DFT results

Task: estimate the r²SCAN+rVV10 result for a surface Ga atom (bonded to 4 O, and to N of the adsorbate; 0.7 Å below the adsorbate-free surface's top heavy atom) beside intact adsorbed HfCp(NMe2)3 on amorphous InGaZnO4 with 6.9 OH per nm² (coverage 0.86 per nm²) (remark: one small patch, and a learned potential made the glass; the surface is metastable, as it has a lower form).
Answer: smallest bonded Ga–O distance 1.87 Å, largest bonded Ga–O distance 2.01 Å and Ga–N bond length to the adsorbate 1.99 Å

Task: estimate the optB88-vdW//r²SCAN+rVV10 result for the reaction [C4H12NSi]* + Ru(PhEt)(Et-chd) → [C4H12NSi]Ru(PhEt)* + Et-chd (Ru(PhEt)(Et-chd) = (1-ethyl-1,4-cyclohexadiene)(ethylbenzene)ruthenium) at a full inhibitor layer of bis(dimethylamino)dimethylsilane (bound by SiMe2(NMe2)2 + H* → SiC4H12N* + C2H7N; 2.1 per nm²), less one molecule per cell, on OH-terminated amorphous SiO$_2$ (4.1 OH nm⁻²) (1.45 nm² of surface per supercell) (remark: not checked against measurements; one patch of a glass that a learned potential made; the reference layer relaxed to a lower form; the slab has a lower form).
Answer: overall reaction energy, separated reactants to separated products 1.36 eV

Task: estimate the r²SCAN+SOC result for hcp Ru (remark: not checked against measurements).
Answer: total EPC strength λ 0.476, transport electron-phonon coupling constant λ$_{tr}$ along a 0.508, c-axis transport electron–phonon coupling constant 0.480 and logarithmic mean phonon energy, ω$_{log}$ 23.6 meV
When it is measured, the electron–phonon coupling constant is 0.47 (hcp).

Q: What does r²SCAN+rVV10 give for a rearranged form of bare monoclinic HfO2(001), after adsorbing 8.5 HCl per nm² (1.05 nm² cell) (remark: a rebuilt layer, which a real surface needn't reach; from a provisional projection)?
A: The H-O ICOHP (avg.), added H attached to 1 O is -8.86 eV and the avg. H-O bond order from ICOBI, added H on 1 O is 0.71.